{"formula": "Mg2NiN2", "sg": "C2/m", "case": "+3% biaxial strain in the (001) plane, other dimensions held", "xc": "DFT-PBEsol", "mean density of states in a window of roughly ±0.2 eV centred on EF [states/eV per atom]": 0.229, "E(ε) − E(0) [meV per atom]": 17.13, "mean in-plane stress (negative in compression) [GPa]": 7.250}
{"formula": "CaPtZn2", "sg": "P4/mmm", "xc": "WC", "mean density of states in a window of roughly ±0.2 eV centred on EF [states/eV per atom]": 0.399}
{"formula": "orthorhombic zirconium tantalum silicide Zr2TaSi6", "sg": "C222, No. 21", "xc": "DFT-PBEsol", "mean density of states in a window of roughly ±0.2 eV centred on EF [states/eV per atom]": 0.282, "shear modulus (VRH average) [GPa]": 123.6, "isotropic Young's modulus in the Voigt–Reuss–Hill (VRH) scheme [GPa]": 294.6, "νH": 0.192, "longitudinal sound speed in the polycrystalline material [km/s]": 7.158, "polycrystalline shear wave velocity [km/s]": 4.421}
{"formula": "orthorhombic lanthanum palladium silicide La2PdSi3", "sg": "Pmm2, No. 25", "case": "(001) in-plane biaxial strain of +3%, no out-of-plane cell relaxation", "xc": "DFT-PBEsol", "mean density of states in a window of roughly ±0.2 eV centred on EF [states/eV per atom]": 0.454, "E(ε) − E(0) [meV per atom]": 23.33, "mean in-plane stress (negative in compression) [GPa]": 5.493}
{"formula": "Hf2ZrN", "sg": "Cmmm", "xc": "optB86b-vdW", "mean density of states in a window of roughly ±0.2 eV centred on EF [states/eV per atom]": 0.459, "average Fermi velocity [10⁵ m/s]": 3.866}
{"formula": "NiPd4Al5", "sg": "P4/mmm", "xc": "DFT-r2SCAN", "mean density of states in a window of roughly ±0.2 eV centred on EF [states/eV per atom]": 0.314}
{"formula": "tetragonal La-Ni-Zn compound LaNi4Zn2", "sg": "I4/mmm, No. 139", "xc": "r2SCAN+rVV10", "mean density of states in a window of roughly ±0.2 eV centred on EF [states/eV per atom]": 0.671}
{"formula": "orthorhombic Ca-Rh-Ni compound Ca2RhNi2", "sg": "Immm, No. 71", "xc": "DFT-PBEsol", "mean density of states in a window of roughly ±0.2 eV centred on EF [states/eV per atom]": 0.646, "shear modulus (VRH average) [GPa]": 38.79, "isotropic Young's modulus in the Voigt–Reuss–Hill (VRH) scheme [GPa]": 101.1, "unscreened plasma energy averaged over polarisation directions [eV]": 3.421, "orientationally averaged ρλ figure of merit [10⁻¹⁶ Ω m²]": 20.23, "νH": 0.304}
{"formula": "CaScS2", "sg": "P4/mmm", "xc": "DFT-HSE06", "mean density of states in a window of roughly ±0.2 eV centred on EF [states/eV per atom]": 0.299, "average Fermi velocity [10⁵ m/s]": 7.398}
{"formula": "antiperovskite Sc3InN", "xc": "LDA (VWN)", "mean density of states in a window of roughly ±0.2 eV centred on EF [states/eV per atom]": 0.459}
{"formula": "PtPdGeSi", "sg": "Pmn21", "case": "on the lattice of PtNiGeSi", "xc": "DFT-PBEsol", "mean density of states in a window of roughly ±0.2 eV centred on EF [states/eV per atom]": 0.219}
{"formula": "hexagonal zirconium tantalum aluminum carbide ZrTaAlC", "sg": "P-6m2, No. 187", "xc": "WC", "mean density of states in a window of roughly ±0.2 eV centred on EF [states/eV per atom]": 0.379}
{"formula": "Mg3Pt2In", "sg": "P4/mmm", "xc": "DFT-r2SCAN", "mean density of states in a window of roughly ±0.2 eV centred on EF [states/eV per atom]": 0.256}
{"formula": "tetragonal molybdenum iron gallium nitride MoFe2GaN", "sg": "P4/mmm, No. 123", "xc": "r2SCAN+rVV10", "mean density of states in a window of roughly ±0.2 eV centred on EF [states/eV per atom]": 0.448, "spin polarization near EF [%]": -83.70, "largest on-site spin moment [μ_B]": 2.326}
{"formula": "cubic Mg-Sc-Pd compound Mg2ScPd", "sg": "F-43m, No. 216", "xc": "r2SCAN+SOC", "mean density of states in a window of roughly ±0.2 eV centred on EF [states/eV per atom]": 0.772, "average Fermi velocity [10⁵ m/s]": 3.823}
{"formula": "orthorhombic vanadium tungsten molybdenum silicide V2WMoSi4", "sg": "Pmm2, No. 25", "xc": "DFT-HSE06", "remark": "doubtful: it relaxed to a cell whose proportions differ from the given one's by over 8%", "mean density of states in a window of roughly ±0.2 eV centred on EF [states/eV per atom]": 0.373}